Computed values

Calculations on a nearest-neighbor Zn_Al–Hf_Al pair in AlN (charge -1, spin 1/2, about Cs symmetry, nucleus: Al with 4 N at 1.87 to 1.90 Å, 5.28 Å from the atom with the most spin) with PBEsol on HSE06 geometries (remark: rough, as it's sensitive to the k-mesh; the isotropic part lacks core polarization) yield an isotropic ²⁷Al hyperfine coupling a of 26.7 MHz and an axial ²⁷Al hyperfine coupling b (A∥ = a + 2b) of 0.75 MHz.
Calculations on Cl on O's site next to N on O's site in alpha-Al2O3 [R-3c] (charge +1, spin 1/2, about C1 symmetry, nucleus: Al with 5 O at 1.85 to 2.00 Å and 1 N at 1.91 Å, 1.91 Å from the atom with the most spin) with HSE06 (remark: the isotropic part lacks core polarization) yield an isotropic ²⁷Al hyperfine coupling a of -22.0 MHz and an axial ²⁷Al hyperfine coupling b (A∥ = a + 2b) of 1.81 MHz.